When an isolated pair of neutral Be and C atoms (lowest electronic state found, spin-unrestricted) is calculated with scalar-relativistic ωB97M-V (remark: unlike r2SCAN's), the net number of unpaired spins (1.4 Å apart) is 2.
When a two-atom system of uncharged In and Hg in free space (spin treatment: unrestricted, state: lowest found) is calculated with scalar-relativistic r²SCAN (remark: spin-contaminated, so the true ground state's may differ), the net number of unpaired spins (0.6 Å apart) is 1.